Simulation summary

Task: estimate the HSE06 result for orthorhombic Hf3Ti2In3 (space group No. 71) (applied [001]–[100] shear of +3.6%).
Answer: calculated E_gap 0.0 eV

Q: What does PBEsol+SOC give for tetragonal Co2CuIn2 (space group No. 139) (uniaxial strain ε = -2.4% along [100])?
A: The total magnetic moment per atom is 0.6 μB per atom.

Q: What does sX-LDA give for C18H14O2Te2 (space group P-1)?
A: The calculated E_gap is 1.0 eV.

Q: What does AM05 give for monoclinic Fe2S3N (space group No. 12) (C2/m ordered phase, 50% dissimilar pairs) (remark: doubtful: it includes the strain energy of another functional's geometry)?
A: The ΔE relative to the Pm configuration is -43.41 meV/atom.

Task: estimate the r2SCAN result for tetragonal PdPt4Ni3 (space group No. 139).
Answer: theoretical density 16.14 g cm⁻³, average nearest-neighbour interatomic distance 2.630 angstrom, a 3.841 angstrom, c 14.82 angstrom and avg. NN distance at the Pd site (12 neighbors) 2.729 angstrom

Q: What does HSE06 give for orthorhombic Ag2GeSiTe4 (space group No. 42) (+2% axial strain along [001] at fixed cross-section)?
A: The calculated E_gap is 0.6 eV.

Q: What does mBEEF give for γ-molybdenum monocarbide (space group No. 187) (+0.75% (0001) biaxial strain)?
A: The density of states within about 0.2 eV of the Fermi energy is 0.202 states/eV per atom, the average Fermi velocity is 5.870 10⁵ m/s, the energy relative to the unstrained structure is 2.700 meV/atom and the mean in-plane stress (negative in compression) is 5.760 GPa.

Task: estimate the r2SCAN result for monoclinic Mn3Pd4 (space group No. 12) (remark: not the ground state).
Answer: speed of sound (longitudinal, polycrystalline) 4.582 km/s, polycrystalline transverse sound velocity 2.200 km/s and ΘD (elastic) 297.1 K

Task: estimate the EAM (force field) result for tetragonal Fe5Co4Pt (space group No. 123) (uniaxial strain ε = +2.4% along [001]) (remark: doubtful: it relaxed to a cell whose proportions differ from the given one's by over 8%).
Answer: volume 12 Å^3/atom

Task: estimate the PET-OMat-S (machine-learned potential) result for monoclinic Cs2CaMn2Te4 (space group No. 12).
Answer: volume 38 Å^3/atom

Q: What does PBEsol+DMFT give for V2Cu3Ni3 (space group Pmmm) (+2.4% uniaxial strain along [010])?
A: The largest paramagnetic-state d-shell local moment at long times is 2.062 μB and the maximum equal-time d-shell moment is 2.639 μB.

Q: What does r2SCAN give for Mg4ZnSSe4 (space group P1) (-2% uniaxial strain along [001])?
A: The volume is 25 Å^3/atom.

Q: What does PET-OMat-S (machine-learned potential) give for monoclinic SnNi2SeS2 (space group No. 12)?
A: The volume is 18 Å^3/atom.

Task: estimate the AM05 result for trigonal Zr2Ni12Si7 (space group No. 147) (-3.6% (11-20) biaxial strain).
Answer: calculated E_gap 0.0 eV

Q: What does HSE06+BSE give for orthorhombic C4H16Cl6N2Pt (space group No. 71) (at 8 gigapascals) (remark: doubtful: the result may have an error that comes from the set-up or the analysis)?
A: The E_opt (first bright exciton) is 2.414 eV.

Task: estimate the PBEsol result for orthorhombic SrAu2GeS4 (space group No. 23).
Answer: lowest photon energy hν with α ≥ 10 μm⁻¹ 2.228 eV, spectral reflectance at 589 nm 31.61 %, index of refraction n for 589 nm light 3.552, 589 nm extinction coefficient 0.230, index of refraction n for 193 nm light 2.034 and 193 nm extinction coefficient 1.992